DFT-r2SCAN run on CaCu2As2 (space group I4/mmm) finished: T_lum (film thickness 10 nm) = 41 %